An In atom (with a share of the trapped electrons; neighbours O at 2.16, 2.18, 2.43 and 2.59 Å; nearest metal Ga at 2.75 Å; 1.73 Å from the defect) at an O vacancy holding one H (charge -1; as H on metal; the missing O was bonded to 1 In, 1 Ga and 1 Zn; nearest metals Ga at 1.4 Å, In at 1.7 Å, Zn at 2.2 Å, Zn at 3.3 Å and In at 3.5 Å) in a-InGaZnO₄ was studied in LAK on r2SCAN geometries (remark: such values missed their lab check, which had only other elements; a learned potential made the glass; metals trap two of the electrons, and in HSE06 such forms are almost never as stable as charge +1), where its ¹¹⁵In nuclear quadrupole coupling constant (C_Q) equals -346 MHz and its electric field gradient asymmetry parameter equals 0.67. An In atom (bonded to 6 O; 2.68 Å from the defect) at interstitial H (charge -1; as a hydroxyl; nearest metals Zn at 2.6 Å, In at 2.6 Å, In at 2.7 Å, Ga at 2.8 Å and Ga at 3.1 Å) in amorphous In-Ga-Zn oxide (In:Ga:Zn = 4:2:3) was studied in LAK on r2SCAN geometries (remark: such values missed their lab check, which had only other elements; a learned potential made the glass; it may ionize in a larger cell; metals trap two of the electrons, and in HSE06 such forms are almost never as stable as charge +1), where its ¹¹⁵In nuclear quadrupole coupling constant (C_Q) equals 127 MHz. Within LAK on r2SCAN geometries, an In atom (with a share of the trapped electrons; neighbours O at 2.10, 2.19, 2.20 and 2.24 Å; nearest metal In at 2.99 Å; 2.86 Å from the defect) at interstitial H (charge -1; as a hydroxyl; nearest metals Ga at 2.3 Å, Zn at 2.5 Å, In at 2.7 Å, In at 2.8 Å and Zn at 2.8 Å) in amorphous phase of In-Ga-Zn-O with 2:1:1 cation stoichiometry (remark: such values missed their lab check, which had only other elements; a learned potential made the glass; it may ionize in a larger cell; metals trap two of the electrons, and in HSE06 such forms are almost never as stable as charge +1; includes a lasting rearrangement of the glass) is found to have a ¹¹⁵In nuclear quadrupole coupling constant (C_Q) of 138 MHz and an electric field gradient asymmetry parameter of 0.54.